Simulation summary

## clean Si(001)-(2×1) surface, band of the wag of BH2 bonded to two Ge (one mode per cell) at the reacting site after the step BH3(g) → BH2* + H* (at the two atoms of one dimer (bare Ge and bare Ge)), lateral cell size 2.4 nm²
GGA-PBEsol results
remark: not checked against measurements; the product may have lower forms; rough, from few k-points
infrared intensity (per cell, summed over both in-plane directions): 16 km/mol

## low-cristobalite SiO₂(101) (single-silanol coverage: 4.9 nm⁻²), band of the bend of OH bonded to Hf and Si (one mode per cell) at the reacting site before the step O-HfCl3* + H2O → O-HfCl2(OH)* + HCl (earlier: HfCl4 binds at O-H and loses Cl as HCl), lateral cell size 1.6 nm²
rev-vdW-DF2 results
remark: not checked against measurements
infrared intensity (per cell, field normal to the surface): 100 km/mol

## (0001) face of beta-Si₃N₄ carrying 6.0 NH₂ sites and 6.0 NH sites per nm², band of the Si-N stretch of NH2 bonded to Si (mixed with the motion of the slab's own bonds; 2 modes per cell) at the reacting site before the step N-H* + SiMe2(NMe2)2 → N-SiMe2(NMe2)* + HNMe2, lateral cell size 1.5 nm²
GGA-PBEsol results
remark: not checked against measurements; rough, from few k-points
infrared intensity (per cell, summed over both in-plane directions): 200 km/mol